monoclinic zirconium nitride fluoride(011) surface [P2₁/c, no. 14], F termination above ZrN₂, from the bulk band edges
functional: hybrid DFT (HSE06)
E_vac − E_CBM: 2.33 eV